DFT results

## copper titanate (Cc)
r²SCAN+U results
largest atomic moment: 0.70 μB
magnetisation: 0.00 T
lead of parallel spins over the best other order: -3 meV per magnetic atom

## FePrO4 (P2_1/c)
r2SCAN meta-GGA results
remark: 4f moments left out
largest atomic moment: 2.15 μB
magnetisation: 0.00 T
lead of parallel spins over the best other order: -30.5 meV per magnetic atom

## K8TaMo7O24 (P4/mmm)
r2SCAN meta-GGA results
remark: the magnetic order is undecided
largest atomic moment: 0.06 μB
magnetisation: 0.01 T
size of the spin polarisation at Fermi level: 1 %
lead of parallel spins over the best other order: 0.0 meV per magnetic atom

## MnPbSBr2 (Pnma)
r²SCAN+U+rVV10 results
largest atomic moment: 4.42 μB
magnetisation: 0.00 T
lead of parallel spins over the best other order: -30 meV per magnetic atom